We ran LDA on Al3 Si2 Y2 [C2/m, monoclinic] (-3.6% biaxial strain in the (100) plane) and found that its density of states within about 0.2 eV of the Fermi energy is 0.298 states/eV per atom.
When Pd3Ge [Fm-3m] is calculated with MS2, the density of states within about 0.2 eV of the Fermi energy is 0.453 states/eV per atom and the mean magnitude of the group velocity on the Fermi surface is 7.607 10⁵ m/s.
We ran HLE17 on Ca2 O4 Ru1 [I4/mmm, tetragonal] and found that its density of states within about 0.2 eV of the Fermi energy is 0.534 states/eV per atom.
When Mn3Au5 [P4/mmm] is calculated with r2SCAN, the density of states within about 0.2 eV of the Fermi energy is 0.317 states/eV per atom, the spin polarisation in the vicinity of the Fermi level is -13.29 % and the largest atomic spin magnetic moment is 4.146 μ_B.
When C2 Ga1 Nb4 [R-3m, rhombohedral] (-1% uniaxial strain along [11-20]) is calculated with r2SCAN, the density of states within about 0.2 eV of the Fermi energy is 0.407 states/eV per atom, the ΔE vs. the undeformed cell is 1.223 meV per atom and the uniaxial normal stress (compression negative) is -2.775 GPa.
We ran LDA on As2 Hf1 Mn2 [I4/mmm, tetragonal] and found that its density of states within about 0.2 eV of the Fermi energy is 0.792 states/eV per atom.
When TiVGe [I4/mmm] (+6.75% shear strain between [100] and [001]) is calculated with PBEsol, the density of states within about 0.2 eV of the Fermi energy is 0.599 states/eV per atom, the ΔE vs. the undeformed cell is 17.43 meV per atom and the shear stress τ is 5.588 GPa.
When Al4 Au1 Ni1 [P3m1, trigonal] is calculated with PBEsol (remark: doubtful), the density of states within about 0.2 eV of the Fermi energy is 0.362 states/eV per atom.
When Mo1 Nb3 Ru2 [P4/mmm, tetragonal] (+0.75% uniaxial strain along [001]) is calculated with PBEsol (remark: doubtful: the k-mesh, or the interpolation on it, may be too coarse), the density of states within about 0.2 eV of the Fermi energy is 0.784 states/eV per atom.
We ran HSE06 on Sr4 Zn1 [I4/mmm, tetragonal] (+2.4% biaxial strain in the (100) plane) and found that its density of states within about 0.2 eV of the Fermi energy is 1.052 states/eV per atom, its ΔE vs. the undeformed cell is 5.499 meV per atom and its average in-plane stress (σxx + σyy)/2 (tensile > 0) is 0.738 GPa.
We ran r²SCAN+SOC on Fe2 Ta3 Zr2 [C2/m, monoclinic] (+2.4% biaxial strain in the (001) plane) and found that its density of states within about 0.2 eV of the Fermi energy is 0.939 states/eV per atom.
When Mo3 Ni2 Ru3 [P4mm, tetragonal] (on the lattice of W3Mo3Ni2) is calculated with PBEsol, the density of states within about 0.2 eV of the Fermi energy is 0.794 states/eV per atom, the shear modulus (VRH average) is 107.6 GPa, the Hill-averaged Young's modulus is 274.3 GPa, the elastic modulus C11 is 298.3 GPa, the elastic modulus C12 is 148.4 GPa and the elastic modulus C13 is 153.6 GPa.
We ran optB88-vdW on C1 Si1 W3 [Cmcm, orthorhombic] and found that its density of states within about 0.2 eV of the Fermi energy is 0.667 states/eV per atom.
We ran r2SCAN on Au1 Pt4 U1 [F-43m, cubic] and found that its density of states within about 0.2 eV of the Fermi energy is 1.129 states/eV per atom, its spin polarisation in the vicinity of the Fermi level is 77.31 % and its largest atomic spin magnetic moment is 1.949 μ_B.
When Bi1 Cu3 In1 Sn1 [R3, rhombohedral] is calculated with OFR2 (remark: doubtful), the density of states within about 0.2 eV of the Fermi energy is 0.459 states/eV per atom.
We ran OFR2 on CdSnSSe [Pmm2] (at 8 GPa) and found that its density of states within about 0.2 eV of the Fermi energy is 0.218 states/eV per atom.
When Hf2Ti2NbN5 [R-3m] (+2.4% biaxial strain in the (0001) plane) is calculated with HSE06, the density of states within about 0.2 eV of the Fermi energy is 0.262 states/eV per atom, the ΔE vs. the undeformed cell is 18.01 meV per atom and the average in-plane stress (σxx + σyy)/2 (tensile > 0) is 11.20 GPa.
When VPtSe3Te [Cm] (+3% biaxial strain in the (100) plane, other dimensions held) is calculated with r²SCAN+D3(BJ) (remark: doubtful: the average over energy may be far from the value at the Fermi level itself, and can even change the other way), the density of states within about 0.2 eV of the Fermi energy is 0.316 states/eV per atom and the spin polarisation in the vicinity of the Fermi level is 54.36 %.
When Ag1 Cu2 I4 [P-42m, tetragonal] (-1% biaxial strain in the (110) plane) is calculated with GFN1-xTB (tight binding), the density of states within about 0.2 eV of the Fermi energy is 1.151 states/eV per atom, the ΔE vs. the undeformed cell is 0.684 meV per atom and the average in-plane stress (σxx + σyy)/2 (tensile > 0) is -0.413 GPa.
When Cr1 Zr8 [I4/mmm, tetragonal] is calculated with HSE06, the density of states within about 0.2 eV of the Fermi energy is 1.070 states/eV per atom.
When H1 Ho1 Te1 [P-6m2, hexagonal] is calculated with PBEsol+SOC (remark: not the ground state), the density of states within about 0.2 eV of the Fermi energy is 1.535 states/eV per atom, the largest atomic spin magnetic moment is 3.599 μ_B and the largest orbital moment magnitude on any atom is 4.025 μ_B.
We ran PBEsol on Ge9Sn [I-4] (+0.8% biaxial strain in the (001) plane) and found that its density of states within about 0.2 eV of the Fermi energy is 0.020 states/eV per atom, its ΔE vs. the undeformed cell is 1.017 meV per atom and its average in-plane stress (σxx + σyy)/2 (tensile > 0) is 0.889 GPa.
When Co4 Sn1 U1 [F-43m, cubic] is calculated with optB86b-vdW+SOC, the density of states within about 0.2 eV of the Fermi energy is 1.202 states/eV per atom.
When NiSi [Pmmn] (+1.8% shear strain between [010] and [100]) is calculated with HSEsol, the density of states within about 0.2 eV of the Fermi energy is 0.188 states/eV per atom and the mean magnitude of the group velocity on the Fermi surface is 8.274 10⁵ m/s.